At the LAK on r²SCAN geometries level, an H atom (neighbours Zn at 1.66 Å (which has 3 O), In at 1.87 Å (5 O); nearest O at 2.69 and 2.70 Å) at an O vacancy holding one H (charge +1; as H on metal; the missing O was bonded to 1 In and 2 Zn; nearest metals Zn at 1.9 Å, In at 1.9 Å, Zn at 1.9 Å, Ga at 3.5 Å and Ga at 3.7 Å) in amorphous indium gallium zinc oxide with an atomic ratio of In:Ga:Zn = 1:2:1 (remark: such values missed their lab check, which had only other elements; a learned potential made the glass; includes a lasting rearrangement of the glass) shows a NQCC C_Q for ²H of 0.077 MHz and a quadrupole asymmetry parameter η of 0.10.

At the PBEsol on r²SCAN geometries level, the Pd$_{i}$ defect in NbC (columbium carbide) (Fm-3m) (remark: not checked against measurements; the ideal crystal is unstable in this method; it pushes an atom of C off its site) shows an E$_{sol}$(Pd) vs. bulk Pd of 6.82 eV.

According to HSE, La on Hf's site next to Y on Zr's site in HfZrO4 (Pc) (polar orthorhombic phase, Hf and Zr in alternate (001) planes, charge -1, spin 1/2, about C1 symmetry, nucleus: Zr with 7 O at 2.04 to 2.22 Å, 3.19 Å from the atom with the most spin) (remark: this charge is never the stable one; the defect's images may have set the spin's place; the isotropic part is numerically unsure by about 3 MHz; the isotropic part lacks core polarization) has a ⁹¹Zr principal hyperfine coupling constant of smallest magnitude of 5.10 MHz, a ⁹¹Zr hyperfine interaction tensor eigenvalue of second-largest magnitude of 5.80 MHz and a ⁹¹Zr principal hyperfine coupling constant of largest magnitude of 6.41 MHz.

According to r²SCAN on HSE06 geometries, Ge on Zr's site next to Ge on Zr's site in monoclinic ZrO2 (P21/c) (charge +1, spin 1/2, about Ci symmetry, nucleus: Ge with 5 O at 1.82 to 1.96 Å, part of the defect, 1.85 Å from the atom with the most spin, mean of 2 alike) (remark: the sign means little, as η is near 1) has a ⁷³Ge NQCC (eQV_zz/h) of 22.7 MHz.

According to HISS, a germanium vacancy close to the Ge(001)/Al$_{2}$O$_{3}$ interface (depth 7.6 Å into Ge measured from interface 1, the upper Ge(001) face facing Al$_{2}$O$_{3}$, site bonded to 4 Ge, Fermi energy at the Ge VBM, μ_Ge referenced to Ge) (remark: one site in one model; not converged with the cell's size; not checked against measurements) has a formation energy of the 0 charge state of 3.54 eV, a formation energy of the -1 charge state of 3.69 eV and a formation energy of the -2 charge state of 4.03 eV.

According to ωB97M-V//ωB97X-D3(BJ), the gas-phase abstraction Sc(N(CH3)2)3 + CH3 → Sc(CH3NCH2)(N(CH3)2)2 + CH4 has a κ$_{Eck}$ at 100 °C for the highest-lying TS of 1.1, a κ$_{Eck}$ at 200 °C for the highest-lying TS of 1.1, a κ$_{Eck}$ at 300 °C for the highest-lying TS of 1 and a κ$_{Eck}$ at 400 °C for the highest-lying TS of 1.

At the DD-r²SCAN level, Fe on Ga's site next to interstitial N in wurtzite GaN (P63mc) (net spin 4 μB at charge 0 and 3 μB at charge -1) shows a transition level ε(0/-) measured from the VBM of 2.92 eV and a transition level ε(0/-) measured down from the CBM of 0.77 eV.

According to HSE06 on r²SCAN geometries, an O atom (bonded to 2 In and 2 Zn; 2.49 Å from the defect) at an O vacancy with one H 4.1 Å away (charge -1; as H on metal; the missing O was bonded to 2 In and 2 Zn; the metals nearest to the vacant site are Zn at 1.6 Å, In at 1.8 Å, In at 2.5 Å, In at 3.1 Å and Zn at 3.3 Å) in indium zinc oxide (amorphous, 1 In per 1 Zn) (remark: such values missed their lab check; a learned potential made the glass; metals trap two of the electrons, and in HSE06 such forms are almost never as stable as charge +1) has a NQCC C_Q for ¹⁷O of -2.76 MHz.

According to transition-state theory on r²SCAN+rVV10, a single chromium adatom at the B-type step edge, with its triangular microfacet, on silver (111) (remark: this method missed its lab check on barriers; the prefactor is assumed, and may be tenfold off) has a per-path rate constant for interlayer exchange down the step at 25 °C of 3.5e+09 s⁻¹, a per-path rate constant for interlayer exchange down the step at 100 °C of 1.2e+10 s⁻¹ and a per-path rate constant for interlayer exchange down the step at 250 °C of 4.8e+10 s⁻¹.

According to PBEsol on HSE06 geometries, interstitial Si in 3C-SiC (F-43m) (3C polytype, charge +3, spin 1/2, about C3v symmetry, nucleus: Si with 4 C at 1.81 to 2.00 Å and 1 Si at 2.38 Å, 2.38 Å from the atom with the most spin, mean of 3 alike) (remark: the cell is far too small for this state; the isotropic part lacks core polarization) has a Fermi-contact hyperfine coupling a for silicon-29 of -1.58 MHz and an anisotropic ²⁹Si hyperfine constant b (A∥ = a + 2b) of -0.40 MHz.

At the PBEsol on HSE06 geometries level, La on Hf's site in HfO2 (Pca21) (charge +1, spin 1, about C1 symmetry, nucleus: Hf with 7 O at 2.02 to 2.30 Å, 5.13 Å from the atom with the most spin, mean of 2 alike) (remark: a lower, rearranged state exists; the defect's images may have set the spin's place; the electron may be partly the host's own; the isotropic part lacks core polarization) shows an isotropic hyperfine coupling constant of ¹⁷⁷Hf of -8.28 MHz and a ¹⁷⁷Hf anisotropic hyperfine parameter b (A∥ = a + 2b) of -0.41 MHz.

According to LAK on r²SCAN geometries, an O atom (bonded to 4 In; 2.78 Å from the defect) at an O vacancy holding one H (charge +1; as H on metal; the missing O was bonded to 4 In; nearest metals In at 2.3 Å, In at 2.4 Å, In at 2.5 Å, In at 2.5 Å and In at 3.0 Å) in amorphous form of In$_{2}$O$_{3}$ (remark: such values missed their lab check; a learned potential made the glass) has a NQCC C_Q for ¹⁷O of 2.00 MHz.